Formula, System, Theory, Remark, Result
H/W(110) at a coverage of 3.5 atoms/nm², "recoil ejection of WH from the surface, WH with its shared ligands kicked outward normal to the surface, its W bonded to 10 surface W atoms and its H atoms making 2 bonds to surface W, W 1.06 Å under the uppermost atom, 0.85 nm², 0 K, one run at 10.88 eV recoil, fragment being the kicked atoms carrying any ligands that held on, minus any that split away", r2SCAN molecular dynamics, -, rise of the leaving fragment at t = 16.19 fs 0.53 Å; rise of the leaving fragment at t = 31.59 fs 1.00 Å; rise of the leaving fragment at t = 51.39 fs 1.54 Å; rise of the leaving fragment at t = 71.19 fs 2.01 Å; rise of the leaving fragment at t = 97.04 fs 2.50 Å; rise of the leaving fragment at t = 131.55 fs 3.02 Å
"hydroxylated monoclinic HfO2(001), with 7.6 bridging OH per nm², then modified (OH replaced by Br: 3.8 per nm²)", "recoil ejection of HfBr from the surface, Hf at z_top − 2.60 Å (z_top = highest atom), HfBr kicked as one unit along the outward normal with its shared ligands, bonded to the surface via 5 Hf-O and 1 Br-Hf, A = 1.06 nm², T = 0 K, 11.91 eV recoil, single trajectory, fragment = kicked atoms + ligands that went with them − any that came off", r2SCAN molecular dynamics, "may be off, as the trajectory didn't conserve energy well", rise of the leaving fragment at t = 253.3 fs 3.50 Å; rise of the leaving fragment at t = 313.3 fs 4.01 Å; rise of the leaving fragment at t = 368.52 fs 4.51 Å; rise of the leaving fragment at t = 424.74 fs 5.00 Å; rise of the leaving fragment at t = 499.67 fs 5.50 Å; rise of the leaving fragment at t = 595.02 fs 6.00 Å
"(100)-oriented Si (2×1 reconstruction, starting termination of one H per dimer atom, subsequent HCl uptake of 3.4 nm⁻²)", "recoil ejection of Cl from the surface, kick along the outward normal to the Cl atom, which has 1 Cl-Si bond to the surface and is outermost, 1.18 nm² cell at 0 K, one trajectory after a recoil of 4.685 eV, the departing fragment being the kicked atoms with any ligands that hung on them, less any that have broken away", r2SCAN molecular dynamics, -, rise of the leaving fragment at t = 10.31 fs 0.51 Å; rise of the leaving fragment at t = 22.53 fs 1.04 Å; rise of the leaving fragment at t = 37.93 fs 1.56 Å; rise of the leaving fragment at t = 59.93 fs 2.00 Å; rise of the leaving fragment at t = 136.93 fs 2.50 Å